| Crystal | Symmetry | System | Method | Result |
|---|---|---|---|---|
| Tl₃TaS₄ | I4̄3m | - | PBEsol | lowest optical phonon at the zone centre (negative if imaginary) 27.64 cm⁻¹; mean electronic relative permittivity 7.258; long-wavelength refractive index (mean over directions) 2.694; birefringence (extraordinary less ordinary index) 0.000 |
| MgTiCu2 | P4/mmm | - | PET-OMat-S (machine-learned potential) | lowest optical phonon at the zone centre (negative if imaginary) 137.0 cm⁻¹ |
| RuRh₂Al₃ | P4/mmm | - | r²SCAN | lowest optical phonon at the zone centre (negative if imaginary) 122.1 cm⁻¹ |
| SiGe₄C | P3m1 | +0.75% [11̄00] uniaxial strain | PBEsol | lowest optical phonon at the zone centre (negative if imaginary) 62.29 cm⁻¹ |
| Sn₂SiGe₃ | P3m1 | - | PET-MAD-S 1.6 (machine-learned potential) | lowest optical phonon at the zone centre (negative if imaginary) 43.17 cm⁻¹ |
| PdAg | P-6m2 | - | r²SCAN | lowest optical phonon at the zone centre (negative if imaginary) 76.76 cm⁻¹; resistivity from phonons at 300 K (in the basal plane) 3.951 μΩ cm; resistivity from phonons at 300 K (along c) 2.882 μΩ cm; electron-phonon coupling constant λ 0.149; electrons' mean free path at 300 K 34.52 nm |
| AlB2-type ScB₂ | P6/mmm | (0001) biaxial strain, ε∥ = +1.6%, ε⊥ = 0 | LDA | lowest optical phonon at the zone centre (negative if imaginary) 416.5 cm⁻¹ |
| MoCu₅ | Cmmm | at the lattice parameters of MoNi₅ | r²SCAN | lowest optical phonon at the zone centre (negative if imaginary) 161.5 cm⁻¹ |
| La3AlO | P4/mmm | - | PBEsol | lowest optical phonon at the zone centre (negative if imaginary) 73.27 cm⁻¹ |
| Zn4Pd2GaAl | P-6m2 | - | SevenNet-l3i5 (machine-learned potential) | lowest optical phonon at the zone centre (negative if imaginary) 35.34 cm⁻¹ |
| ordered PbHf₀.₅Ti₀.₅O₃ | Imm2 | - | r²SCAN | lowest optical phonon at the zone centre (negative if imaginary) 39.27 cm⁻¹; mean electronic relative permittivity 5.983; long-wavelength refractive index (mean over directions) 2.446 |
| Y₂ZnCo₃ | R3̄m | - | PET-OMat-S (machine-learned potential) | lowest optical phonon at the zone centre (negative if imaginary) 90.01 cm⁻¹ |